Formula, Space group, System, Method, Result
WSc6O12, R-3, "(11-20) slab, Sc termination above O, O, Sc and O", r2SCAN, Δz of surface Sc (positive away from the slab center) -0.35 Å
MoZrO5, C2/c, "(100) slab, O termination above O and ZrMoO", r2SCAN, Δz of surface O (positive away from the slab center) -0.10 Å
molysite (FeCl3), -, "(0001) slab, 3 Cl termination above 2 Fe", r2SCAN+U+rVV10, Δz of surface Cl (positive away from the slab center) 0.01 Å
Tl2Cu2Hf3Se8, C2/m, "(001) surface, ending in Se over Hf and Se", r2SCAN+rVV10, Δz of surface Se (positive away from the slab center) 0.27 Å
Pd4LaSr, F-43m, "(100) slab, half a layer of La termination above 2 Pd", r2SCAN, Δz of surface La (positive away from the slab center) -0.55 Å
BaLaAuTe3, Cmcm, "(130) surface, ending in Au over BaTe", r2SCAN+rVV10, Δz of surface Au (positive away from the slab center) -0.62 Å
InCo3N, Pm-3m, "(110) slab, half a layer of Co termination above CoInN", r2SCAN, Δz of surface Co (positive away from the slab center) -0.30 Å
NdGeSi, Imma, "(001) slab, Ge termination above Nd", r2SCAN, Δz of surface Ge (positive away from the slab center) -0.27 Å
tysonite LaF3, P-3c1, "(10-11) slab, F termination above half a layer of F, half a layer of F and La", r2SCAN, Δz of surface F (positive away from the slab center) -0.19 Å
hexagonal Al2SrO4, P63, "(10-10) slab, 2 O termination above O", r2SCAN, Δz of surface O (positive away from the slab center) -0.29 Å
La6SiSe3S2, C2/m, "(11-2) slab, La6SiSe3S2 termination above La6SiSe3S2", r2SCAN+rVV10, Δz of surface Se (positive away from the slab center) 0.11 Å; Δz of surface S (positive away from the slab center) 0.00 Å; Δz of surface Si (positive away from the slab center) 0.08 Å
D019 Co3W, P63/mmc, "(10-11) slab, 2 Co termination above WCo", r2SCAN, Δz of surface Co (positive away from the slab center) -0.07 Å
T2-MgAl2C2, P-3m1, "(10-10) surface, ending in half a plane of Mg over AlC", r2SCAN, Δz of surface Mg (positive away from the slab center) -0.41 Å
C8H12MnN10O2, Cc, "(010) slab, H termination above H, 2 H, C2N (out of C2ON3), N, H, C, CN, H, ON2 (out of C2ON3) and H", r2SCAN+rVV10, Δz of surface H (positive away from the slab center) -0.09 Å
A15 AlMo3, -, "(110) slab, half a layer of Al termination above Mo", r2SCAN, Δz of surface Al (positive away from the slab center) -0.08 Å
GaPdY2, P21/m, "(001) slab, Y termination above Ga", r2SCAN, Δz of surface Y (positive away from the slab center) -0.12 Å
La2Bi, I4/mmm, "(101) surface, ending in half a plane of La over La and Bi", r2SCAN+rVV10, Δz of surface La (positive away from the slab center) 0.06 Å
Rb3BAs2, C2/c, "(001) slab, Rb termination above As", r2SCAN+rVV10, Δz of surface Rb (positive away from the slab center) -0.15 Å
NiScC2, P4/nmm, "(111) slab, C termination above ScC", r2SCAN, Δz of surface C (positive away from the slab center) -0.19 Å
Sn7Ti3O20, Cmmm, "(100) slab, 5 O termination above Ti3Sn7O10", r2SCAN, Δz of surface O (positive away from the slab center) 0.03 Å
C2H5AgN2O5, P21/c, "(100) slab, H (out of CH2) termination above H, H, C, N, O, CH (out of CH2) and H", r2SCAN+rVV10, Δz of surface H (positive away from the slab center) -0.01 Å
TaScGe, P4/nmm, "(001) slab, Sc termination above Ge", r2SCAN, Δz of surface Sc (positive away from the slab center) -0.15 Å
Cu2CsBr3, Cmcm, "(110) slab, Br termination above Cs", r2SCAN+rVV10, Δz of surface Br (positive away from the slab center) -0.04 Å
Ti2S3, R-3, "(0001) slab, half a layer of Ti termination above 3 S", r2SCAN, Δz of surface Ti (positive away from the slab center) -0.45 Å